4H-silicon carbide, substitutional Ni impurity at the Si site, 4H polytype, charge 0, spin 1, on the hexagonal site of Si, about Cs symmetry, nucleus: C with 4 Si at 1.88 to 1.89 Å, 4.75 Å from the atom with the most spin
functional: PBEsol on HSE06 geometries
A_iso(¹³C): 5.72 MHz
axial component b of the carbon-13 hyperfine tensor (A∥ = a + 2b): 1.36 MHz
spin-up minus spin-down electron count in the atom's Voronoi cell: 0.026 electrons